Computed values

According to r2SCAN+rVV10, the etch step (*O)SiF3 + CF4(g) → *OCF3 + SiF4(g) (CF4 breaking the last Si-O back bond; once the site has reacted with 1 HF) on α-quartz SiO2(0001) with a geminal silanol density of 9.7 nm⁻² (simulation box with 1.44 nm² in-plane area) has an outward dipole difference per cell, μ_final − μ_initial, between the surfaces after and before the step, with any gaseous product desorbed of 0.11 e Å. At the optB88-vdW//rev-vdW-DF2 level, ZrSi2 (021) in Cmcm (outer planes as cut: Zr/Zr/Si/Si at depths of 0.0/0.3/0.9/1.3 Å, axes: 3.7 × 14.8 × 3.7 Å) (remark: not checked against measurements) shows a specific surface energy (at mid-range chemical potentials) of 2.50 J/m². At the r2SCAN+rVV10//rev-vdW-DF2 level, SiCl3CH3 adsorbed on Si-terminated TiSi(210) (axes b < c < a) (remark: the same calculation in rev-vdW-DF2 missed its lab check on binding energies) shows a Gibbs adsorption energy within the harmonic approximation at 200 °C and 10 Pa of 0.58 eV, a Gibbs adsorption energy within the harmonic approximation at 300 °C and 10 Pa of 0.83 eV and a Gibbs adsorption energy within the harmonic approximation at 400 °C and 10 Pa of 1.06 eV. At the PBEsol on r2SCAN geometries level, glide on (111) with slip vector 1/6[11-2] in ZnTe in F-43m (glide set, p = 10×10²⁰ cm⁻³) (remark: not checked against measurements) shows an unstable stacking-fault energy, relaxed only along the normal of 555 mJ/m² and a γ-surface energy at the full slip vector, atoms relaxed only perpendicular to the slip plane of 21.0 mJ/m². According to r2SCAN + SOC + Boltzmann transport with a constant mean free path, Hf3P2 in Pnma (r2SCAN-optimized geometry with lattice parameters b < c < a) (remark: the same calculation in r2SCAN missed its lab check) has an ordinary RH (B ∥ a, B → 0, 295 K) of -8.59 ×10⁻¹⁰ m³/C, a weak-field ordinary Hall coefficient at 295 K with the magnetic field along the b axis of -26.5 ×10⁻¹⁰ m³/C, a low-field ordinary Hall coeff. (295 K, B ∥ c, n-type negative) of -6.37 ×10⁻¹⁰ m³/C and a directional mean of the ordinary Hall coefficient for ωcτ ≪ 1 at 295 K (RH < 0 for electrons) of -13.8 ×10⁻¹⁰ m³/C. At the scalar-relativistic CCSD(T) level, an isolated pair of neutral Y and Mo atoms (lowest electronic state found, head-on collision, by centre-of-mass energy) (remark: not checked against measurements) shows a classical turning point at 3 eV of 1.750 Å, a classical turning point at 10 eV of 1.584 Å, a classical turning point at 30 eV of 1.389 Å, a classical turning point at 100 eV of 1.141 Å, a classical turning point at 300 eV of 0.908 Å and a classical turning point at 1000 eV of 0.657 Å. At the PBEsol on HSE06 geometries level, Mg on Ga's site next to a vacancy of N in wurtzite GaN in P63mc (charge +1, spin 1/2, about Cs symmetry, nucleus: Mg with 3 N at 1.99 to 2.01 Å, part of the defect, 3.44 Å from the atom with the most spin) (remark: this charge is never the stable one) shows a magnesium-25 quadrupole coupling constant eQV_zz/h of 25.3 MHz and a local spin population from Voronoi analysis of 0.108 electrons. According to DD-RSH-CAM, Ti on Ta's site in Ta3N5 in Cmcm (on the 4c site with 6 N neighbours at a mean 2.08 Å) (remark: less sure for a partly filled d or f shell; this method missed its lab check) has a (1−/3+) CTL above the VBM of 1.07 eV and a (1−/3+) CTL below the CBM of 1.23 eV. At the transition-state theory on r2SCAN+rVV10 level, butanoic acid adsorbed on bare Ru(0001) (1.01 nm² cell, gas at 10 Pa) shows a lg θeq for molecular adsorption at 250 °C, with no reactions considered of -1.3. According to HSE06-D3//r2SCAN+rVV10, InCp adsorbed on hydroxylated α-Al2O3(0001), with 15.3 bridging OH per nm² (molecular adsorption, coverage 0.73 nm⁻²) (remark: not checked against measurements) has an energy of adsorption, negative when adsorption is favorable of -0.68 eV. According to r2SCAN+rVV10, a gain peak (mostly the rock of CH3 bonded to N; the higher in wavenumber of 2 such) in the infrared difference spectrum (after less before, reacting groups only, field normal to the surface, 20 cm-1 line width) of the step N-H* + SiMe2(NMe2)2 → N-SiMe(NMe2)2* + CH4 on (0001)-oriented β-Si3N4 with 6.0 NH2 and 6.0 NH surface species per nm² (computational cell 1.5 nm² in area) (remark: such values missed their lab check in r2SCAN+rVV10; the product may have lower forms) has a harmonic frequency ω of 1302 cm⁻¹. According to ωB97M-V//ωB97X-D3(BJ), the gas-phase unimolecular decomposition of the ScF2 cation to ScF + F⁺ (remark: not checked against measurements; spin-contaminated) has a ΔE of dissociation at 0 K of 16.82 eV. At the harmonic transition-state theory on r2SCAN+rVV10//rev-vdW-DF2 level, the Al(C2H5)2* + TiCl4* ⟶ Al(C2H5)2Cl* + TiCl3* step at the Al-terminated γ-TiAl (110) slab (remark: the same calculation in rev-vdW-DF2 missed its lab check on barriers; the energy of spin polarization is rev-vdW-DF2's; the program warned about an electronic state; the slab's lower magnetic state isn't used; a reactant or product has no intact minimum) shows a log10 kb (s⁻¹ per site, unit coverages) at 300 °C of 9.9. At the ωB97M-V//ωB97X-D3(BJ) level, gaseous MgH(NMe2) (name: (dimethylamido)hydridomagnesium) (remark: not checked against measurements) shows a VIE of 7.52 eV, an AIE of 7.26 eV, an EA_ad of 0.15 eV and a vertical detachment energy (VDE) of the anion of 0.69 eV. According to transition-state theory on rev-vdW-DF2//r2SCAN+rVV10, the reaction O-H* + Hf(NMe2)4 → O-Hf(NMe2)3* + HNMe2 (Hf(NMe2)4 = tetrakis(dimethylamido)hafnium) at a full inhibitor layer of benzenethiol (bound by PhSH + OH* → C6H5S* + H2O; 4.2 per nm²) on amorphous HfO2 with 6.7 OH per nm² (1.19 nm² cell, gas at 10 Pa) (remark: not checked against measurements; a surface atom is drawn up, over an unknown barrier; from a constrained structure, not a true saddle; one patch of a glass that a learned potential made; other bonds change too; with estimated vibrations) has a log10 of the net rate per site in s⁻¹ at 150 °C, for this reaction in the absence of competing ones of -35.7, a log10 of the net rate per site in s⁻¹ at 250 °C, for this reaction in the absence of competing ones of -29.9 and a log10 of the net rate per site in s⁻¹ at 350 °C, for this reaction in the absence of competing ones of -26.0. According to r²SCAN, interstitial O in amorphous Ga-Zn oxide (Ga:Zn = 2:1) (charge -2, as an oxide ion, with O bonded to Zn at 1.93 Å, Zn at 1.96 Å, Ga at 2.04 Å, Zn at 2.09 Å) (remark: a learned potential made the glass) has a harmonic wavenumber of the highest localised defect vibration (host immobilised) of 577 cm⁻¹ and a Bader charge of that O of -1.30 e. At the r2SCAN+rVV10 level, free-standing GaS monolayer with Sb at the Ga site (remark: a lower bound, as the guest's own compounds aren't counted; not checked against measurements) shows an uncharged-defect formation energy (Ga-rich, μ_Sb from solid Sb) of 2.96 eV and an uncharged-defect formation energy (S-rich, μ_Sb from solid Sb) of 1.50 eV. According to r2SCAN+rVV10//rev-vdW-DF2, RhH/RhAl(110) with mixed Al/Rh termination (remark: the same calculation in rev-vdW-DF2 missed its lab check) has a formation energy with respect to solid Rh and gas-phase H2 of 0.50 eV. At the DD-r2SCAN level, Te_O in beta-Ga2O3 (O site in a shell of 3 Ga, mean radius 1.91 Å, charge states +2 and +1 with net moments of 0 μB and 1 μB respectively) (remark: a lower electronic state was found; one charge is never the lowest (negative U); one vibration describes it poorly; such values missed their lab check) shows a HR factor, q = +2, starting at the q = +1 geometry of 42, a 1D effective phonon energy ħΩ, charge +2, +2/+1 CCD of 44 meV, a HR factor, q = +1, starting at the q = +2 geometry of 57 and a 1D effective phonon energy ħΩ, charge +1, +2/+1 CCD of 32 meV. At the rev-vdW-DF2//r2SCAN+rVV10 level, the reaction Cl* + BuSH → SBu* + HCl (BuSH = butanethiol) on Cl/Si(100)-(2×1) at one Cl per dimer atom (1.18 nm² of surface per supercell) (remark: r2SCAN+rVV10 missed its lab check on barriers; the saddle covers only part of the step) shows a transition-state energy relative to the adsorbed state of 0.62 eV and a transition-state energy relative to the separated reactants of 0.29 eV. At the optB88-vdW//rev-vdW-DF2 level, the reaction H2* → 2 H* on Si-terminated tetragonal MoSi2(112) precovered with 9.7 H per nm² (1.24 nm² cell) (remark: the same calculation in rev-vdW-DF2 missed its lab check on clean surfaces' barriers; the barrier may be too high, as the path starts above the reactants' lowest state; the surface itself rearranges; the layer rearranges into a higher form than its reference, and a lower one may exist; DFT didn't follow the whole path) shows an activation energy from the adsorbed reactant of 1.36 eV and a transition-state energy referenced to the vapor-phase reactant of 1.26 eV. At the r²SCAN level, an O atom (bonded to 2 Ga and 2 Zn; 3.72 Å from the defect) at an O vacancy (charge +2; the missing O was bonded to 1 In, 1 Ga and 1 Zn; nearest metals Ga at 2.3 Å, In at 2.5 Å, Zn at 2.7 Å, Ga at 2.7 Å and Ga at 3.2 Å) in amorphous InGaZnO4 (remark: not checked against measurements; a learned potential made the glass; without the cell's charged background, about 0.2 eV higher per unit of positive charge; with the core hole its sign may differ) shows an initial-state O 1s core-level binding energy shift relative to the O average in the defect-free film of -0.20 eV and an initial-state contribution to the O 1s binding energy shift, referenced to the same atom with no defect present of -0.04 eV. At the RPBE//rev-vdW-DF2 level, the reaction Pt(CH3)2(cod)* → Pt(CH3)(cod)* + CH3* on Si-terminated PtSi(011) (axes b < a < c) (cod: 1,5-cyclooctadiene) (remark: it probably has a faster way to split; DFT didn't follow the whole path) shows an activation energy from the adsorbed reactant of 0.42 eV and a transition-state energy referenced to the vapor-phase reactant of 0.20 eV. At the harmonic transition-state theory on rev-vdW-DF2 level, the reaction SiIN(C(CH3)(NCH(CH3)2))(CH(CH3)2)* → iPr-amd* + SiI* on Ni-terminated δ-Ni2Si(100) (axes b < a < c) (iPr-amd: N,N'-diisopropylacetamidinate) (remark: this method missed its lab check on barriers; the surface itself rearranges; the barrier may be too low, as DFT didn't follow the whole path) shows a log10 of the rate constant of the forward reaction in s⁻¹ at 200 °C of 3.9, a log10 of the rate constant of the forward reaction in s⁻¹ at 300 °C of 5.4 and a log10 of the rate constant of the forward reaction in s⁻¹ at 400 °C of 6.4. According to PBE0-D3(BJ)/SMD//B3LYP-D4, the aqueous reaction HF + GeH(GeH3)2(SiH3) → GeHF(GeH3)(SiH3) + GeH4 (undissociated molecules at 1 mol/L in pure water, no explicit solvent) (remark: checked against only a few measurements; the continuum hydrates HF too weakly) has a change in Gibbs energy on reaction at 25 °C of 0.7 kJ/mol. At the rev-vdW-DF2//r2SCAN+rVV10 level, gaseous InFI2 (remark: only r2SCAN+rVV10 has a lab check's verdict) shows a ΔE for 2 monomers → dimer, per dimer of -1.69 eV. According to PBEsol ΔSCF on r2SCAN+rVV10 geometries, a Cl atom (in Cl3Nb; bonded to Nb, and to Ru of the surface) of reacted NbCl5 (split into Cl3Nb (on Al and Ru) and 2 × Cl (on Al and Ru)) on bare RuAl(110) (coverage 1.00 per nm²) (remark: not checked against measurements; other products may be lower) has a shift in chlorine 2p3/2 binding energy, referred to the vacuum level by adding the adsorbate-free surface's work function, from the average for nonequivalent Nb-bonded Cl atoms in NbCl5 vapor of -2.19 eV. At the rev-vdW-DF2//r2SCAN+rVV10 level, the reaction Ru(dmbd)(CO)3 → Ru(dmbd)(CO)2* + CO* (Ru(dmbd)(CO)3 = tricarbonyl(2,3-dimethylbutadiene)ruthenium) at a full inhibitor layer of pyridine (bound by pyridine → C5H4N* + ½ H2; 4.7 per nm²), less one molecule per cell, on bare copper(111) (1.48 nm² of surface per supercell) (remark: not checked against measurements) shows a reaction energy with the products still adsorbed, referenced to the separated reactants of -0.09 eV. According to r²SCAN, Va_Rh in RhSi in P2_13 (remark: this method missed its lab check on diffusion in compounds) has a migration energy barrier of 2.81 eV and an activation energy for diffusion (formation + migration), stoichiometric crystal at 300 °C of 3.95 eV. At the B2GP-PLYP-D3(BJ)//ωB97X-D3(BJ) level, the gas-phase dissociative ionization e⁻ + Ge(SiH3)2 → Ge(SiH3)⁺ + SiH3 + 2 e⁻ (remark: not checked against measurements) shows a thermochemical threshold Eth(0 K) of 9.97 eV. At the RPBE on rescaled r2SCAN geometries level, an extra Cl atom in amorphous Ta36Si14N50 (in one cell, at the most stable site, with nearby atoms Ta 2.49, Si 2.63, N 2.67, N 2.73, N 2.74, N 2.78, Ta 2.79, N 2.83, N 2.84, Ta 2.84 Å away, without zero-point energy) (remark: not checked against measurements; the glass itself settled at a site, which makes this unsure; a learned potential made the glass) shows a solution energy E_sol at the lowest-energy site (per atom, referenced to Cl2 gas) of 0.35 eV. At the PBEsol level, the H interstitial at the Σ9 [1-10](114) symmetrical tilt boundary in bcc Mo (one hydrogen atom for every 0.21 nm² of grain boundary, elongated normal to it at 0 K with transverse dimensions constrained, 36-site bicrystal of least width 4.5 Å, boundaries separated by 14 Å, strain based on the clean bicrystal's length, positive values tensile) (remark: not fully relaxed) shows a normal traction at 14.25% strain of 19.1 GPa and a normal traction at 15% strain of 17.2 GPa.